Simulation summary

- ZrNbGa (P4/nmm), neutral Nb-on-Zr antisite, 24-atom cell, from the pure elements: DFT-r2SCAN ΔE$_{f}$ 0.70 eV